Simulation summary

BEEF-vdW gives monoclinic CsPdRbSe2 (space group C2/m, monoclinic) an elastic Debye temperature of 156.6 K.
HISS predicts that Ag substituting for Li (site 1 of 3) in Li3NpO4 (space group Fmmm) (1 in 12) (remark: doubtful) has a calculated widest gap near the Fermi level of 4.014 eV.
GGA-PBEsol gives hexagonal TaTi5 (space group P-62m, hexagonal) (remark: doubtful: the cell is unstable against strain in DFT) an elastic constant C11 of 40.88 GPa, an elastic constant C12 of 251.6 GPa, an elastic constant C13 of 94.53 GPa, an elastic constant C33 of 216.8 GPa and an elastic constant C44 of 22.26 GPa.
r²SCAN gives neutral antisite tin on the cadmium sublattice (site 2 of 2) in tetragonal Cd3Se4Sn (space group P4/mmm, tetragonal) (32-atom supercell, elemental reference states) a defect formation energy of 0.58 eV.
r²SCAN gives monoclinic Cd3Pb4Se8Sn (space group Pm, monoclinic) a lattice constant a of 8.463 Å, a lattice constant b of 4.203 Å and a lattice constant c of 12.18 Å.
r2SCAN+rVV10 predicts that a 2D form of orthorhombic Br6CaTh (space group Pmma, orthorhombic) (2L) (remark: doubtful: a label or description may not fit the structure that was computed) has an ionization potential of 6.79 eV.
PET-OMat-S (machine-learned potential) gives Zr2Nb2CN (space group P4mm) a bulk modulus of 171 GPa.
r²SCAN predicts that orthorhombic Cu2HgS2SnTe2 (space group Fmm2, orthorhombic) has a lattice constant a of 8.379 Å, a lattice constant b of 8.395 Å and a lattice constant c of 11.66 Å.
GGA-PBEsol predicts that tetragonal MnSb2Sr(100) surface (space group P4/nmm, tetragonal) (thickness t = 8.7 Å) (remark: not the ground state) has a calculated band gap of 0.00 eV.
BEEF-vdW predicts that a substitutional lead impurity at the palladium site in orthorhombic Pd2Ta (space group Immm, orthorhombic) (substitution level 1/18) (remark: doubtful: it includes the strain energy of another functional's geometry) has a substitution energy of 1.80 eV.
HSE gives monoclinic BaCuIr(100) surface (space group C2/m, monoclinic) (thickness t = 5.3 Å) a work function of 2.08 eV.
HSE gives a substitutional chlorine impurity at the sulfur site in monoclinic Ag2GeHgSTe3 (space group Cm, monoclinic) (substitution level 1/4) (remark: doubtful) a substitution energy of 0.13 eV.